compound, space group, system, functional, remark, result
amorphous In-Ga-Zn oxide (In:Ga:Zn = 5:1:3), -, "Ga atom (neighbours O at 1.80, 1.86 and 1.87 Å; H at 1.70 Å; nearest metal In at 2.95 Å; 1.7 Å from the defect) at an O vacancy holding one H (charge +1; as H on metal; the missing O was bonded to 2 In, 1 Ga and 1 Zn; nearest metals Ga at 2.0 Å, In at 2.3 Å, In at 2.5 Å, Zn at 2.5 Å and In at 3.4 Å)", DFT (r2SCAN), such values missed their lab check; a learned potential made the glass, C_Q (e²qQ/h) of ⁷¹Ga -18.5 MHz; electric field gradient asymmetry parameter 0.66
AlMe2Cl adsorbed on bare anatase TiO2(001), -, molecularly adsorbed at 0.78 per nm², HSE06-D3//r²SCAN+rVV10, "not checked against measurements; the real surface's reconstruction is left out; counts from the monomer, though the vapour can be largely dimers; at best metastable, as a reacted form is lower in r2SCAN+rVV10", E_ads (negative for stable adsorption) -3.35 eV
InP (indium phosphide), -, "hydrogen–hydrogen defect pair (Hᵢ–Hᵢ), charge-state-specific ground-state geometry", DD-r²SCAN, -, "minimum principal component of the elastic dipole tensor for q = 0 (positive = expansive) 2.0 eV; intermediate eigenvalue of the elastic dipole tensor in charge state 0 (positive for lattice expansion) 2.8 eV; highest principal component of the elastic dipole tensor, P_max (charge state 0, positive for expansion of the host) 2.8 eV"
"NiSi₂ deposition by thermal ALD on (111)-oriented, silicon-terminated NiSi₂ exposed to bis(cyclopentadienyl)nickel(II) and then SiH₃CH₃ in each cycle", -, "doses: 10 Pa for 2 s then 100 Pa for 10 s, with 5 s purges", a mean-field microkinetic model on RPBE//rev-vdW-DF2 (worse than guessing on published processes), "this model missed its lab check; growth from the precursor alone may be false; the model has no sink for the precursor's carbon, so any that stays limits growth; saturation is unsure, as dense layers rebuild the surface; no growth of NiSi2; that may be false, as this functional puts deposition too far uphill", net areal density of Ni atoms added per cycle at 400 °C 0.00 atoms/nm²; net areal density of Si atoms added per cycle at 400 °C 0.00 atoms/nm²
rhombohedral ZnInGaO₄ (indium gallium zinc oxide), "R3m, #160", "oxygen vacancies, ordered configuration, O site with Zn_1In_3 coordination, +2 charge state", hybrid DFT (HSE06), its small supercell probably lowers the symmetry; a lower structure may have been missed; this charge state may not be the stable one, distance from the vacancy to the nearest Zn atom 2.33 angstrom; d(vac–In) for the 2 In atoms closest to the vacancy 2.41 angstrom; distance of the 3rd closest indium atom from the vacancy center 2.42 angstrom
gaseous Ir(NMe2)⁻, -, "doublet, anion of: (dimethylamido)iridium", ωB97X-D3(BJ), -, zero-point vibrational energy 2.185 eV
3C-silicon carbide, "F-43m, #216", "tungsten substitutional on carbon (W_C), q = +4, off-site relaxation to a geometry resembling W_i + neighboring vacancy, w/o free-carrier scattering", r²SCAN + T-matrix and Boltzmann transport, this method missed its lab check on dopants that give free carriers; the defect's scattering is probably a little low; may not be converged in the phonon mesh, lattice thermal conductivity (LTC) with 1 × 10^17 defects/cm^3 at T = 300 K 498 W/(m K); lattice thermal conductivity at 300 K for a defect concentration of 1 × 10¹⁸ cm⁻³ 451 W/(m K); κL at 300 K with 1 × 10¹⁹ defects/cm³ 289 W/(m K); lattice heat conductivity for 1 × 10²⁰ defects per cubic centimetre at 300 K 104 W/(m K)
gaseous Mg(SiH3)Cl, -, name: chloro(silyl)magnesium, B2GP-PLYP-D3(BJ)//ωB97X-D3(BJ), not checked against measurements, vertical ionization energy 9.59 eV; adiabatic ionisation potential (AIP) 8.85 eV; VEA 0.12 eV; EA_adiab 0.80 eV; E(neutral) − E(anion) at the anion's equilibrium geometry 1.45 eV
unsupported (10-10) slab of corundum-type α-Al₂O₃ (space group R-3c) containing 12 cation layers, -, "indexed with a = 4.8 Å, b = 4.8 Å, c = 13.0 Å, coverage of 6 HF per 62 Å² on each surface", LDA on r²SCAN+rVV10 geometries, not checked against measurements; sensitive to the arrangement of H, abs. face-to-face vacuum-level offset 0.00 eV
conversion of Al(N(CH₃)₂)2 and TaBr₅ into Al(N(CH₃)₂)2Br and TaBr₄ (all adsorbed) on the aluminum-terminated (110) face of Al₃Ta, -, -, r²SCAN+rVV10//rev-vdW-DF2, this method puts whole depositions too far uphill, ΔE of reaction with adsorbates at infinite separation -1.69 eV
interstitial O at the asymmetric 64° grain boundary (8 -9 1 12)/(3 2 -5 -18) in hcp Ru, -, "site ranked 30 of 159 from the most stable by a learned potential, 0.8 solute atoms per nm²", LAK + Landauer transport, the same calculation in r2SCAN missed its lab check on pure metals' clean boundaries, "excess specific resistance relative to the clean boundary 0.027 fΩ m²; RA 0.725 fΩ m²; mean electron reflectance with the (8 -9 1 12) grain as the incident side 54.7 %; mean electron reflectance with the (3 2 -5 -18) grain as the incident side 56.6 %; area-normalised Landauer conductance, G/A 0.7678 ×10¹⁵ S/m²"
α-cristobalite SiO2(101) with 4.9 single silanols per nm², -, "reaction O-Hf(C5H5)(NMe2)2* + NH2 → O-Hf(C5H5)(NMe2)(NMeCH2)* + NH3 (hydrogen abstraction by a radical; following O-H* + HfCp(NMe2)3 → O-Hf(C5H5)(NMe2)2* + HNMe2; the grafted Hf is bonded to one O of the surface), 1.63 nm² cell", RPBE//r²SCAN+rVV10, not checked against measurements, "binding energy before reaction (negative if bound) 0.02 eV; energy change on going from the separated reactants to the separated products -0.86 eV; reaction energy at the most stable site found, from separated reactants to separated products -0.92 eV; product-complex energy relative to the separated reactants (products adsorbed, not yet desorbed) -0.76 eV; desorption energy E_des (gaseous product) -0.10 eV"
reaction Rh(cod)(Cp)* → Rh(cod)* + (Cp)* on Rh(111), -, "cod: 1,5-cyclooctadiene", harmonic transition-state theory on r²SCAN+rVV10//rev-vdW-DF2, "the same calculation in rev-vdW-DF2 missed its lab check on barriers; the path may rise further; only an estimate, as no saddle converged; the slab's lower magnetic state isn't used", log10(kf/s⁻¹) at 200 °C 7.6; log10(kf/s⁻¹) at 300 °C 8.4; log10(kf/s⁻¹) at 400 °C 9.0; log10 of the backward rate constant in site⁻¹ s⁻¹ at 300 °C and unit coverages -10.8; log10 of the fraction of gas-phase collisions with the surface that lead to reaction at 300 °C 0.0
amorphous 5:1:6 indium-gallium-zinc oxide, -, metal atom (of those within 4 Å) whose 1s level changes most at interstitial H (charge +1), DFT (r2SCAN), "such values missed their lab check, which had only other elements; a learned potential made the glass; some sites include a lasting rearrangement of the glass", "mean magnitude of the ¹¹⁵In quadrupolar coupling constant C_Q over 8 sites where that atom is In 211 MHz; ¹¹⁵In C_Q magnitude (min. of 8 In sites) 125 MHz; max. absolute ¹¹⁵In QCC (C_Q, 8 In sites) 284 MHz; spread (1 s.d.) in the absolute value of the nuclear quadrupole coupling constant C_Q of ¹¹⁵In among 8 sites where the atom is indium 65 MHz"
orthorhombic PtSi (platinum silicide), "Pnma, #62", "isolated 0.54 nm thick (010) slab, 3 monolayers", PBEsol on rescaled r²SCAN geometries, this method missed its lab check on elements' work functions, Φ 4.89 eV
W(110) with a (2×1) overlayer of 0.5 ML O in threefold hollow sites, -, "reaction MoF6 → MoF5* + F*, A = 1.13 nm² per cell", r²SCAN+rVV10, this method missed its lab check on barriers, apparent activation energy relative to the separated reactants -1.81 eV
Ge-substituted anatase TiO₂ (5 Ge on Ti sites per 8 formula units), -, single quasirandom supercell with P2 symmetry at zero stress, r²SCAN+rVV10, not checked against measurements, mean bond distance around Ti 1.938 angstrom; shortest Ti–ligand distance 1.913 angstrom; Ti effective coordination number 6; largest Ti displacement magnitude u_max from ideal positions 0.03 angstrom; mean bond distance around Ge 1.892 angstrom; shortest Ge–ligand distance 1.872 angstrom
the gas-phase reaction AsH2(NHMe) → AsH + MeNH2, -, -, r²SCAN-D4//PBE0-D3(BJ), not checked against measurements, ΔH_rxn at 298 K 124.7 kJ mol⁻¹
aqueous cleavage of the Si-O bond of Si(OH)2-O in the ring Si(OH)2O(SiH2O) (a cluster model of strained SiO2) by acid hydrolysis with H3O⁺, -, "3 additional explicit water molecules, 1 M etchant, associative pathway, not the lowest path found", DLPNO-CCSD(T)/CBS//B3LYP-D4 plus ωB97M-V/SMD solvation, "this method missed its lab check; probably too high, as the hydronium must stay beside the bond", "free energy of activation ΔG_act (25 °C, max. rise from reactants or any prior minimum) 62.4 kJ mol⁻¹"
gaseous Y(NH2)2, -, name: diamidoyttrium, PBE0-D3(BJ)//ωB97X-D3(BJ), not checked against measurements, vertical ionization energy 5.56 eV; adiabatic ionisation potential (AIP) 5.47 eV; VEA 0.62 eV; EA_adiab 0.67 eV; E(neutral) − E(anion) at the anion's equilibrium geometry 0.67 eV
O vacancy with added S near the amorphous Al₂O₃/amorphous InGaZnO₄ interface, -, 6.4 Å into the a-InGaZnO₄ from interface 1, HISS, one site in one model; its depth differs with its charge; the same calculation in HSE06 missed its lab check, Fermi level above the amorphous InGaZnO₄ VBM at which charge states +3 and +2 have equal formation energy 1.04 eV
a-HfO₂ (6.7 OH/nm²), -, "MoO2Cl2 adsorbed on a full inhibitor layer of acetylacetone (enol) (bound by Hacac + OH* → C5H7O2* + H2O; 3.3 per nm²), less one molecule per cell,, cell footprint 1.19 nm², gas pressure set to 10 Pa", transition-state theory on optB88-vdW//r²SCAN+rVV10, not checked against measurements; one patch of a glass that a learned potential made; with estimated vibrations, "lg θeq for molecular adsorption at 400 °C, with no reactions considered -4.8"
amorphous In-Zn oxide (In:Zn = 5:1), -, "O atom (bonded to 3 In at 2.07 to 2.22 Å), defect-free, quenched sample 2", r²SCAN with semicore states, such values missed their lab check; a learned potential made the glass, ¹⁷O C_Q 4.16 MHz
twin boundary on the (31-43) plane of hcp Zr, -, -, PBEsol + Landauer transport, the same calculation in r2SCAN missed its lab check; may depend on the cell's size, "RA 3.04 fΩ m²; average reflection probability R 62.0 %; area-normalised Landauer conductance, G/A 0.2037 ×10¹⁵ S/m²"
gas-phase oxidative addition MoCp2 + SiH2Cl2 → Mo(SiH2Cl)Cp2Cl, -, -, transition-state theory with Eckart tunneling on PBE0-D3(BJ)//ωB97X-D3(BJ), "the same calculation in ωB97M-V missed its lab check on rates; needs a change of spin, so may be far slower; overstated, as the saddle lies below the reactants; may be far slower at low pressure", log10 of the high-pressure rate constant k∞ (cm³ molecule⁻¹ s⁻¹) on the triplet potential energy surface at T = 100 °C -14.0; log10 of the high-pressure rate constant k∞ (cm³ molecule⁻¹ s⁻¹) on the triplet potential energy surface at T = 200 °C -14.2; log10 of the high-pressure rate constant k∞ (cm³ molecule⁻¹ s⁻¹) on the triplet potential energy surface at T = 300 °C -14.3; log10 of the high-pressure rate constant k∞ (cm³ molecule⁻¹ s⁻¹) on the triplet potential energy surface at T = 400 °C -14.4
"bare NiSi(010), in the setting Pnma, whose b is the shortest axis", -, "surface Si atom (bonded to 4 Ni and Si, and to Cl of the adsorbate; 0.1 Å above the adsorbate-free surface's top heavy atom) beside reacted PCl3 (split into Cl2P (on Ni and Si) and Cl (on Si)), coverage 0.89 per nm²", r²SCAN on r²SCAN+rVV10 geometries, "the thin slab distorts; the surface is metastable, as it has a lower form; other products may be lower", "initial-state Bader charge of Si (no core hole) 0.90 e; Bader atomic charge q(Si) in the core-hole final state, hole charge counted 0.11 e"
gas-phase dissociation CH2FCH2⁺ (rearranged) → CH2F + CH2⁺, -, parent molecule: 2-fluoroethyl radical, ωB97M-V//ωB97X-D3(BJ), not checked against measurements, ΔE_diss(0 K) 6.99 eV
"(Mg, Si)-codoped GaN in the rocksalt structure (16.7% and 16.7% of cation sites, respectively)", -, "stress-free, Ga₃₂Mg₈Si₈N₄₈ SQS supercell, one configuration", r²SCAN+rVV10, this method missed its lab check, energy referenced to the wurtzite polymorph 675.2 meV per formula unit
Si (silicon), -, "substitutional niobium (Nb_Si), net magnetization 0 μB (q = +1), 1 μB (q = 0)", HISS, such values missed their lab check, "relaxation energy in charge state +1, from the equilibrium geometry of charge state 0 0.17 eV; relaxation energy in charge state 0, from the equilibrium geometry of charge state +1 0.52 eV"
a-MoO₃ surface (4.1 OH nm⁻²) representing the native oxide of molybdenum, -, "Hf(NO3)4 adsorbed, A = 1.46 nm² per cell", ωB97M-V//r²SCAN+rVV10, not checked against measurements; one patch of a glass that a learned potential made, non-dissociative adsorption energy (negative if bound) -1.11 eV
Al₀.₂₅Ga₀.₇₅N(0001)–Al₂O₃ interface structure, -, O atom (bonded to 3 Al at 1.74 to 1.84 Å; 2.8 Å from the defect's centre; 5.1 Å into the amorphous Al2O3 from the interface at the Ga face (0001) of Al0.25Ga0.75N) at an O vacancy (charge 0; 3.2 Å into the amorphous Al2O3 from the interface at the N face (000-1) of Al0.25Ga0.75N) in a stack, hybrid DFT (HSE06), one small model of the interface; the glass has partly ordered, net charge on O from ground-state IAO population analysis -0.90 e
dissociation of adsorbed Ti(NH₃) into adsorbed Ti(NH₂) and H on the N/Ti-terminated TiN(100) surface, -, -, optB88-vdW//rev-vdW-DF2, "the same calculation in rev-vdW-DF2 missed its lab check; the barrier may be too low, as DFT didn't follow the whole path", activation energy (Ea) relative to the adsorbed reactant state 0.49 eV